Simulation summary

Task: estimate the r2SCAN+rVV10 with HSE06 band edges result for an Au_Hf center in CdI2-type HfS2 (remark: spin-orbit coupling matters here, and is left out; a charge may not be stable; less sure for a partly filled d or f shell).
Answer: (0/-1) level relative to the valence band maximum 0.71 eV and (0/-1) level's depth below the conduction band minimum 1.15 eV

Task: estimate the ωB97M-V/SMD//B3LYP-D4 result for the oxidation of SiF3-Si(SiH3)(GeH3)2 (a cluster analogue of SiGe) at its Si-Si linkage by H2O2 in aqueous media (1 M etchant, +3 explicit H2O, multi-step oxidation) (remark: this method missed its lab check).
Answer: reactant complex (RC) electronic energy relative to infinitely separated reactants -30.9 kJ mol⁻¹, electronic energy of the first transition structure (Si–O formation accompanied by H transfer) measured from the reactants at infinite separation -19.6 kJ mol⁻¹, electronic energy of the adduct intermediate relative to the separated reactants -32.6 kJ mol⁻¹, electronic energy of the second transition state relative to the separated reactants (2 Si-O bonds form, Si-Si breaks, O-O breaks and H transfer) 3.6 kJ/mol and electronic energy ΔE of the product complex referenced to the free reactants -561.1 kJ mol⁻¹

Task: estimate the r2SCAN-D4/SMD//B3LYP-D4 result for the NbO(OH)2-NHNbO(OH)2 + H2O2 reaction (aq, Nb–N cleavage, O–O retained, cluster model of oxidized Nb nitride surface) (pathway with the entering group first bound to the metal, at 1 M etchant with 3 more explicit waters) (remark: this method missed its lab check; includes the metal's uptake of water; the metal may hold too few waters; forms with a further bridge, which can be much lower, were left out).
Answer: free energy of intermediate 1 (bond not yet cleaved, new ligand other than water bound to the metal) at 25 °C with respect to the separated reactants -76.4 kJ mol⁻¹, ΔG‡(TS2, H transfer) measured from the separated reactants at 25 °C -73.3 kJ mol⁻¹, G_rel of intermediate 2 after coordination of a new non-water ligand to the metal and before bond cleavage (25 °C, reference: separated reactants) -83.3 kJ mol⁻¹ and Gibbs free energy of TS3 (Nb-N bond cleavage and H transfer) relative to the separated reactants at 25 °C -77.4 kJ mol⁻¹

Q: What does HSE06 give for vanadium (V, which isn't a vacancy) on Al's site in YAl3N4 (Cm) (an ordered alloy, on the 2a site with 4 N neighbours at a mean 1.95 Å)?
A: The minimum V–N interatomic distance in charge state +2 is 1.74 angstrom, the distance of the V atom from the lattice site, charge +2 is 0.05 angstrom, the minimum V–N interatomic distance in charge state +1 is 1.81 angstrom, the distance of the V atom from the lattice site, charge +1 is 0.06 angstrom, the minimum V–N interatomic distance in charge state 0 is 1.93 angstrom and the distance of the V atom from the lattice site, charge 0 is 0.10 angstrom.

Q: What does r²SCAN give for an In atom (bonded to 6 O; 2.60 Å from the defect) at an O vacancy holding two H (charge +2; as one H on metal and a hydroxyl; the missing O was bonded to 2 In and 2 Zn; nearest metals In at 1.9 Å, Zn at 2.1 Å, Zn at 2.2 Å, In at 2.6 Å and Zn at 3.7 Å) in In-Ga-Zn oxide (amorphous, 5:1:3 metal atomic ratio) (remark: such values missed their lab check, which had only other elements; a learned potential made the glass; the sign means little, as η is near 1)?
A: The ¹¹⁵In quadrupolar coupling constant C_Q is 113 MHz and the ηQ is 0.99.

Q: What does HSE06 give for B on Ge's site next to Bi on Ge's site in diamond-cubic Ge (Fd-3m) (in its lowest form at each charge)?
A: The V_rel (q = 0) is -6.6 Å^3, the slope of the defect formation energy versus biaxial strain in the (001) plane (tensile positive) for charge state 0 is 39 meV/%, the rate of change of the formation energy with uniaxial-stress tensile strain along [110], q = 0, lowest value over orientations is 12 meV/% and the maximum ∂E_form/∂ε over orientations, uniaxial tension along [110] with lateral relaxation, charge state 0 is 26 meV/%.

Task: estimate the PBEsol result for the band of the Si-O stretch of O bonded to Si and Y (the higher in wavenumber of 2 such; one mode per cell) at the reacting site after the step Y-O-H* + HfCl4 → Y-O-HfCl3* + HCl (earlier: YCp3 binds at O-H and loses Cp as CpH, then H2O replaces the grafted group's Cp with OH, releasing CpH (twice)) on SiO2(101) (α-cristobalite, 4.9 single silanols/nm²) (supercell cross-section 1.6 nm²) (remark: another conformer than in r2SCAN+rVV10; one OH had gained or lost an atom beforehand, which the equation doesn't show; the product may have lower forms).
Answer: average length of the stretching bonds 1.596 angstrom

Task: estimate the r2SCAN+rVV10 result for an α-In2Se3-type In2Se2Te monolayer ordered Se-In-Te-In-Se upward (in a form with sixfold metals and the middle anion off-centre, on its own relaxed lattice) (remark: not checked against measurements).
Answer: ΔE relative to the polar phase -66.59 meV per 5-atom cell

Task: estimate the rev-vdW-DF2 result for the reaction Ir(CH2CHCHCH2)(Cp)* → Ir(cyclo[CCHCHCHCH])(CH2CHCHCH2)* + H* on Ir(100) (remark: this method puts whole depositions too far uphill; an adsorbate's ring lies on the surface, and has nearly left its metal).
Answer: ΔEr (each adsorbed species calculated separately) -4.25 eV

Q: What does PBEsol ΔSCF on r2SCAN+rVV10 geometries give for a surface Hf atom (bonded to 6 O, and to Cl of the adsorbate; 1.1 Å below the adsorbate-free surface's top heavy atom) beside intact adsorbed ZrCl4 on bare monoclinic HfO2(001) (coverage 0.95 per nm²) (remark: its lab check passed, but had no case like this; the surface is metastable, as it has a lower form; partly dissociated, with a bond stretched by over 18%; its calibration, in a metal, may not carry over; a bond of the surface opens; less sure for a transition metal in a compound)?
A: The Hf 4f7/2 core-level binding energy (CLBE, from the surface's pre-adsorption vacuum level, aligned to one measured peak) is 21.90 eV.

Q: What does PBE0-D3(BJ)/SMD//B3LYP-D4 give for the aqueous cleavage of the Si-Ge bond of Si(GeH3)(OH)F-GeH3 (a cluster model of SiGe) by HF (3 further explicit waters, etchant at 1 mol/L, associative path) (remark: this method missed its lab check; in ωB97M-V/SMD it lies below a neighboring minimum, so is no barrier from that side)?
A: The relative free energy of TS3 (2 H transfers, 25 °C, isolated reactants = 0) is 36.5 kJ mol⁻¹.

Task: estimate the r²SCAN result for an O atom (of a hydroxyl; neighbours Ga at 1.86 Å (which has 4 O), Ga at 1.97 Å (5 O); H at 0.968 Å; 0.97 Å from the defect) at interstitial H (charge -1; as a hydroxyl; nearest metals Ga at 2.4 Å, Ga at 2.4 Å, Ga at 2.9 Å, Ga at 3.3 Å and Ga at 3.4 Å) in non-crystalline Ga2O3 (remark: not checked against measurements; a learned potential made the glass; metals trap two of the electrons; includes a lasting rearrangement of the glass; without the cell's charged background, about 0.2 eV higher per unit of positive charge; with the core hole its sign may differ).
Answer: initial-state O 1s binding energy relative to the average for oxygen in the defect-free film 1.04 eV and O 1s BE shift (initial state only, same atom, defective minus pristine) 1.59 eV

Q: What does rev-vdW-DF2 give for Rh(EtCp)(cod) adsorbed on Rh(111) precovered with 5.7 NH per nm² (1.57 nm² cell, cod: 1,5-cyclooctadiene)?
A: The largest C-C bond length inside the adsorbate is 1.54 angstrom and the d_max(Rh-C) within the adsorbate is 2.29 angstrom.

Task: estimate the r²SCAN result for zinc blende ZnS doped with 4.17% Cd on the cation sites (zero pressure, one Zn46Cd2S48 SQS) (remark: not checked against measurements).
Answer: energy above the wurtzite phase -5.0 meV per formula unit

Q: What does r²SCAN give for InAlP2 (P-4m2) with Mg on 3.12% of the In sites (3.4×10²⁰ cm⁻³) (ordered alloy, periodic array of neutral dopants, at the undoped r2SCAN lattice, no spin-orbit coupling) (remark: the same calculation in HSE06 missed its lab check)?
A: The conductivity effective mass along c for the undoped host with rigid bands at the same hole concentration is 0.715 mₑ and the rigid-band in-plane (⊥ c) optical effective mass of the undoped host at the same hole density is 0.541 mₑ.

Task: estimate the HISS result for oxygen interstitial near the heterointerface of an amorphous HfO2 film on amorphous In2O3 (in In2O3 (amorphous), d = 1.0 Å from interface 1, bonded neighbours 1 Hf + 2 In and 2 Hf + 2 In in charge states +2 and -2, respectively) (remark: one site in one model; the defect moves or rebonds away from this site; not converged with the cell's size; the same calculation in HSE06 missed its lab check).
Answer: effective correlation energy U for defect charge q = +1 -1.14 eV